First-principles data

At the r2SCAN+rVV10 level, an ultrathin sheet of MoSeTe (P6$_3$mc, No. 186) (N = 3 layers) (remark: doubtful: the gap is so narrow that the bands may be crossed or inverted) shows a calculated smallest direct gap of 0.086 eV.
At the GGA-PBEsol level, the (010) surface plane of CdSe$_2$Zn (Cm, No. 8) (6.2 Å slab) shows an electron affinity of 3.90 eV.
According to GGA-PBEsol, CrN$_5$Ti$_2$Zr$_2$ (Immm, No. 71) has a lattice constant a of 3.076 Å, a lattice constant b of 4.365 Å, a lattice constant c of 15.34 Å, a density of 6.451 g/cm³, a mean distance to the nearest neighbour of 2.132 Å and a shortest distance between two atoms of 2.083 Å.
At the r²SCAN level, the (001) surface of LiH (Fm-3m) (16.1 Å film) shows a surface energy of 0.38 J/m².
At the WC level, the (110) surface plane of anhydrous calcium sulfate (F$\bar{4}$3m, No. 216) (9.1 Å slab) shows a calculated smallest direct gap of 4.204 eV.
According to HSE06@PBE, the (10$\bar{1}$0) surface plane of CsI$_2$Tl (P$\bar{3}$m1, No. 164) (9.0 Å slab) has a calculated band gap of 3.73 eV.
According to GGA-PBE, a neutral vacant Si site ($\mathrm{Va_{Si}}$) (site 6 of 6) in NiSi$_8$Ti$_7$ (Cm, No. 8) (32-atom supercell, elemental reference states) has a formation energy of 2.12 eV.
According to WC, an ultrathin sheet of CrMn$_2$O$_6$ has a calculated band gap of 0.00 eV.
At the SCAN level, a neutral vacant P site ($\mathrm{Va_{P}}$) in CNb$_2$P (P6$_3$/mmc, No. 194) (32-atom supercell, elemental reference states) (remark: doubtful: it includes the strain energy of another functional's geometry) shows a formation energy of 2.44 eV.
At the GGA-PBEsol level, Al substituting for Ni in CoPt2Ni (Pmmm) (25% Al) shows a density of states within about 0.4 eV of the Fermi level of 1.168 states/eV per atom, a spin polarisation near the Fermi level of -46.72 %, a net spin moment of the cell of 11.57 μB and a largest spin moment on one atom of 1.908 μB.
According to LDA, Br$_2$H$_4$MnO$_2$ (C2/m, No. 12) (remark: not the ground state; doubtful: it includes the strain energy of another functional's geometry) has a formation energy of -1.24 eV per atom.
At the PBE+D3(BJ) level, HfS$_2$Se$_2$Sn (P2/m, No. 10) shows a mean spacing of the layers of 5.896 Å.